DFT results

Within r2SCAN, the bound F–vacancy pair, with the vacancy on the Zr site, in zirconium boride (ZrB₂) (P6/mmm) (F coordinated by 1 B) is found to have a closest F-B contact of 1.60 Å and a F offset from the closest perfect-lattice Zr position (a vacancy) of 1.24 Å.
Silver as a solute on the (111) face of cobalt metal (Co) (Fm3̄m) (surface: vicinal (332) (unreconstructed), step: B (close-packed, triangular microfacet), terrace width: 11.3 Å, line density: 1 Ag/7.3 Å of step, site: substitutional Ag_Co (top layer, step foot)) was studied in PBEsol (remark: converged only to about 0.04 eV), where its work-function shift Δφ with respect to the clean surface equals 0.03 eV.
Within RPBE//rev-vdW-DF2, the reaction Co(tmeda)Cl2* → Co(CH3N(CH2)CH2CH2N(CH3)CH3)Cl2* + H* on Si-terminated CoSi2(111) precovered with 2.7 N(CH3)2 per nm² (1.49 nm² cell, tmeda: tetramethylethylenediamine) (remark: further bonds break past the saddle) is found to have an E_TS relative to the gas-phase reactant of 3.18 eV.
Within transition-state theory on PBEsol, a single W adatom on monolayer h-BN under 1.5% of biaxial tension (remark: the same calculation in r2SCAN+rVV10 missed its lab check on barriers; a closer site of lower spin may have been missed; functionals disagree on its spin; the prefactor is assumed, and may be tenfold off; only a scale, as the barrier is under 3 kT) is found to have a site-to-site jump frequency per path along the easiest direction at 25 °C of 1.1e+12 s⁻¹, a site-to-site jump frequency per path along the easiest direction at 100 °C of 1.9e+12 s⁻¹, a site-to-site jump frequency per path along the easiest direction at 250 °C of 4e+12 s⁻¹ and a site-to-site jump frequency per path along the easiest direction at 400 °C of 6.5e+12 s⁻¹.
Within r2SCAN, Au diffusion by exchange with a vacancy in niobium trialuminide (NbAl₃) (I4/mmm) (substitutional on the Al site, paired with V_Al) (remark: not checked against measurements; activation energies built on it missed their lab check) is found to have a migration energy in the (001) plane of 1.65 eV, an upper limit on the migration energy for diffusion in all three dimensions of 1.89 eV and a highest saddle-point energy for solute jumps, relative to the most stable solute–vacancy pair of 1.65 eV.
A defect pair of Al at the Y position and Zr at the Y position in cubic yttrium sesquioxide (charge 0, spin 1/2, on the Y site with 6 O at a mean 2.28 Å and the Y site with 6 O at a mean 2.28 Å, about C1 symmetry, nucleus: O with 4 Y at 2.23 to 2.29 Å, 2.27 Å from the atom with the most spin) was studied in DD-PBE0 on HSE06 geometries, where its ¹⁷O Fermi contact term equals -15.2 MHz, its anisotropic ¹⁷O hyperfine coupling constant b (A∥ = a + 2b) equals -3.61 MHz, its nuclear quadrupole coupling constant of ¹⁷O equals -0.80 MHz and its local spin population from Voronoi analysis equals 0.066 electrons.
Within r2SCAN+rVV10 + harmonic transition-state theory on rescaled r2SCAN geometries and vibrations, Bᵢ migration in dipalladium silicide (Pd₂Si) (P6̄2m) (near-isotropic diffusion, value for the slowest direction) (remark: not checked against measurements) is found to have a log₁₀ D (D in m²/s) at 100 °C of -24.3, a log₁₀ D (D in m²/s) at 400 °C of -16.3, a log₁₀ D (D in m²/s) at 800 °C of -12.7, a diffusion activation energy Q (from the slope of the Arrhenius plot at 400 °C) of 1.31 eV and a log10 of the diffusion pre-exponential factor D_0 (m²/s) at 400 °C of -6.5.
The reaction Ga(NH2)3* → Ga vacancy + Ga(NH2)3(g) at a top Ga atom (originally bonded to 3 F and 2 O) on fluorine-passivated β-Ga₂O₃(010) with 11.6 fluorine atoms per nm² (1.37 nm² surface cell) was studied in ωB97M-V//r2SCAN+rVV10 (remark: not checked against measurements; a state may be metastable; the surface is metastable, as it has a lower form), where its desorption energy (E_des) of the etch product equals 6.29 eV.